* TaNbC (space group P3m1): DFT (LDA) formation energy per atom -0.58 eV atom⁻¹
* Zr2NbCN2 (space group I4mm): DFT-r2SCAN (remark: doubtful: it includes the strain energy of another functional's geometry) formation energy per atom -1.41 eV atom⁻¹